DFT results

r2SCAN gives Cu3AuB4Se8 (P-4) a high-frequency dielectric constant of 9.36.
r2SCAN predicts that KTaWO6 (Cm) has a magnetic moment per atom of 0.00 μ_B/atom.
PBE predicts that MgAuAl (Pnma) has an E_f of -0.50 eV per atom.
r2SCAN+rVV10 predicts that Bi2O2Se (bismuth oxyselenide) (I4/mmm, no. 139) (remark: without LO-TO splitting) has a maximum zone-center phonon frequency (no LO-TO splitting) of 441 cm^-1.
r2SCAN predicts that Pd5HgP (P4/mmm) (wavelength: 633, thickness: 10) has a CIE 1976 a,b chroma of 3, a flat-surface absorptance averaged over the solar spectrum of 39 %, a daylight transmission through a film of thickness 10 nm of 23 % and a width of the hyperbolic energy window of 0.00 eV.
the learned potential PET-MAD, at its own relaxed structure and not DFT's gives Zr2SI2 (P-3m1, no. 164) an equilibrium volume predicted by a machine-learned interatomic potential of 26.97 A^3/atom, a ML-potential energy of formation for structures optimised with the same potential of -1.344 eV per atom and an energy relative to competing phases from a machine-learning potential at its own optimized geometries of 33 meV atom⁻¹.
r2SCAN, static, by perturbation theory predicts that ordered PbZr0.5Ti0.5O3 (R3, no. 146) has a powder-averaged static SHG coefficient of 7.88 pm/V and a static SHG d_max (parallel polarizations) of 14.01 pm/V.
DD-r2SCANH with spin-orbit coupling gives Ca2Sn3O8 (C2/m) a lowest direct band-to-band transition energy minus band gap in DD-r2SCANH of 0.28 eV.
r2SCAN gives barium gallium hydride (BaGaH5) (P21212, no. 18) a cell volume per atom of 12.7 A^3/atom.
r2SCAN+rVV10 predicts that cesium palladium antimonide (Cs2PdSb2) (Cmcm, no. 63) has a mass density of 5.32 g/cm³, a decomposition energy (negative if stable) of -40 meV atom⁻¹ and an atomisation energy per atom of 2.94 eV per atom.
r2SCAN+D4 predicts that ordered TiNI0.5Br0.5 (P21/m, no. 11) has a mass density of 4.58 g/cm³ and a decomposition energy (negative if stable) of 5 meV atom⁻¹.
PBEsol gives nickel beryllium germanide (Ni4Be3Ge) (P4/mmm, no. 123) an E_f of -0.37 eV per atom.